First-principles data

Q: What does r²SCAN+rVV10 give for the reaction GeH4(g) → GeH3* + H* (dissociative adsorption) at two neighbouring rebonded atoms at a step's foot (bare Si and bare Si) on clean stepped Si(001)-2×1 with rebonded SB steps (4.73 nm² cell) (remark: this method missed its lab check on barriers; the steps were kept buckled, though a level form with spins is lower in some methods)?
A: The apparent activation energy (TS relative to the separated reactants) is -0.32 eV.

Task: estimate the r2SCAN result for an O atom (bonded to 1 In and 3 Zn; 2.66 Å from the defect) at an O vacancy (charge +2; the missing O was bonded to 1 In and 3 Zn; nearest metals Zn at 1.7 Å, In at 2.0 Å, Zn at 2.6 Å, Zn at 3.1 Å and Zn at 3.2 Å) in a-In-Zn-O (cation ratio In:Zn = 1:3) (remark: not checked against measurements; a learned potential made the glass; without the cell's charged background, about 0.2 eV higher per unit of positive charge; with the core hole its sign may differ).
Answer: initial-state O 1s core-level binding energy shift relative to the O average in the defect-free film 0.41 eV and O 1s binding energy shift in the initial-state approximation, relative to the same atom without the defect 0.21 eV